{"formula": "Rb2NaVOF5", "sg": "I4mm, tetragonal", "xc": "r2SCAN+U", "average Rb vibrational frequency ωav [cm^-1]": 91, "average Na vibrational frequency ωav [cm^-1]": 206, "average V vibrational frequency ωav [cm^-1]": 353, "average O vibrational frequency ωav [cm^-1]": 426, "average F vibrational frequency ωav [cm^-1]": 265}